Computed values

formula & symmetry & case & theory & remark & result \\
\hline
AgO & P42/mmc, tetragonal & - & WC & - & density of states within about 0.2 eV of the Fermi energy 0.441 states/eV per atom; average Fermi velocity 3.584 10⁵ m/s \\
MgTaCo2 & P4/mmm & -0.8% biaxial strain in the (001) plane & DFT-LDA & - & density of states within about 0.2 eV of the Fermi energy 0.888 states/eV per atom; average Fermi velocity 2.637 10⁵ m/s; max. atomic spin moment m_s 0.000 μ_B \\
LaScSbTe & R3m, rhombohedral & in the LaYSbTe lattice & MS1 & - & density of states within about 0.2 eV of the Fermi energy 0.499 states/eV per atom; average Fermi velocity 5.095 10⁵ m/s \\
NbTi3N4 & Pmmm & on the lattice of HfTi3N4 & HISS & - & density of states within about 0.2 eV of the Fermi energy 0.337 states/eV per atom \\
FeB2 & P63/mmc, hexagonal & - & r2SCAN meta-GGA & - & density of states within about 0.2 eV of the Fermi energy 0.418 states/eV per atom \\
ω-Ti & - & - & r2SCAN meta-GGA & doubtful: the average over energy may be far from the value at the Fermi level itself, and can even change the other way & density of states within about 0.2 eV of the Fermi energy 0.839 states/eV per atom \\
La2RuCuZn4 & Amm2, orthorhombic & - & vdW-DF2 & - & density of states within about 0.2 eV of the Fermi energy 0.610 states/eV per atom \\
In4AlN2As3 & R3m, rhombohedral & - & DFT-LDA & - & density of states within about 0.2 eV of the Fermi energy 0.143 states/eV per atom \\
Pb2Ge3C & Cm, monoclinic & external pressure of 6 GPa & DFT (PBEsol) & - & density of states within about 0.2 eV of the Fermi energy 0.124 states/eV per atom \\
ScMg2Sb & P4/mmm, tetragonal & - & rev-vdW-DF2 & - & density of states within about 0.2 eV of the Fermi energy 0.630 states/eV per atom; average Fermi velocity 4.992 10⁵ m/s \\
ZrPdGe2 & P4/nmm, tetragonal & in the ZrAuGe2 lattice & DFT (PBEsol) & doubtful & density of states within about 0.2 eV of the Fermi energy 0.592 states/eV per atom \\
ZrRu3B & Pm-3m, cubic & - & HSE06 hybrid DFT & - & density of states within about 0.2 eV of the Fermi energy 0.280 states/eV per atom \\
CoGaAl2 & Cmcm & - & HISS & - & density of states within about 0.2 eV of the Fermi energy 0.198 states/eV per atom \\
Au2SiSb & R3m, rhombohedral & - & DFT (PBEsol) & - & density of states within about 0.2 eV of the Fermi energy 0.451 states/eV per atom; average Fermi velocity 8.565 10⁵ m/s; modulus of rigidity (Hill average) 13.26 GPa; aggregate Young's modulus Y (VRH) 38.14 GPa; C11 111.5 GPa; C12 93.28 GPa \\
Zr2PdIrCu2In2 & P-4m2, tetragonal & - & r2SCAN meta-GGA & - & density of states within about 0.2 eV of the Fermi energy 0.510 states/eV per atom \\
TiNbNi2Zn2 & P-3m1, trigonal & external pressure of 5 GPa & r2SCAN meta-GGA & - & density of states within about 0.2 eV of the Fermi energy 0.400 states/eV per atom \\